Simulation summary

When Y2CrN [R-3m] is calculated with DFT-PBEsol, the elastic stiffness constant C12 is 39.96 GPa, the elastic stiffness constant C13 is 26.88 GPa, the elastic stiffness constant C33 is 57.61 GPa, the elastic stiffness constant C44 is 39.76 GPa, the maximum atom-resolved spin moment is 3.587 μB and the ν (Hill average) is 0.195.
When MnRhCoSi [F-43m] is calculated with DFT-PBEsol, the elastic stiffness constant C12 is 195.3 GPa, the elastic stiffness constant C44 is 118.5 GPa, the maximum atom-resolved spin moment is 3.290 μB, the ν (Hill average) is 0.329, the longitudinal acoustic velocity (polycrystalline average) is 6.493 km/s and the transverse elastic wave velocity in the polycrystal is 3.279 km/s.
We ran DFT-r2SCAN on CrMnCoSi [F-43m] (remark: doubtful: the run may have ended in a false, metastable or unconverged electronic or spin state) and found that its elastic stiffness constant C12 is 179.9 GPa, its elastic stiffness constant C44 is 89.05 GPa and its maximum atom-resolved spin moment is 3.533 μB.
When Co₂CuAl [Fm3̄m, cubic] is calculated with DFT-PBEsol, the elastic stiffness constant C12 is 176.3 GPa, the elastic stiffness constant C44 is 162.2 GPa, the maximum atom-resolved spin moment is 0.624 μB and the ν (Hill average) is 0.308.
We ran DFT-PBEsol on NiPd₂Zn [Fm3̄m, cubic] and found that its elastic stiffness constant C12 is 179.1 GPa, its elastic stiffness constant C44 is 115.8 GPa, its maximum atom-resolved spin moment is 0.455 μB, its directionally averaged bare plasma frequency is 4.063 eV, its ⟨ρλ⟩ (orientational average) is 10.98 10⁻¹⁶ Ω m² and its ν (Hill average) is 0.381.
When FeAg₂Cu [P4/mmm, tetragonal] is calculated with DFT-PBEsol, the elastic stiffness constant C12 is 87.78 GPa, the elastic stiffness constant C13 is 119.5 GPa, the elastic stiffness constant C33 is 172.8 GPa, the elastic stiffness constant C44 is 73.16 GPa, the maximum atom-resolved spin moment is 2.843 μB and the ν (Hill average) is 0.347.
We ran DFT-PBEsol on PtNi₂Zn [I4̄m2, tetragonal] and found that its elastic stiffness constant C12 is 179.7 GPa, its elastic stiffness constant C13 is 186.8 GPa, its elastic stiffness constant C33 is 269.1 GPa, its elastic stiffness constant C44 is 102.1 GPa, its maximum atom-resolved spin moment is 0.549 μB and its ν (Hill average) is 0.350.
We ran DFT-PBEsol on TiFe₂Cr [P4/mmm, tetragonal] and found that its elastic stiffness constant C12 is 157.9 GPa, its elastic stiffness constant C13 is 194.5 GPa, its elastic stiffness constant C33 is 269.9 GPa, its elastic stiffness constant C44 is 83.73 GPa, its maximum atom-resolved spin moment is 0.833 μB and its ν (Hill average) is 0.356.